DFT results

* cubic ordered InSb0.25P0.75 [P-43m]: PBE+D3 ΔH_mix relative to InP (F-43m) and InSb (F-43m) 39.12 meV atom⁻¹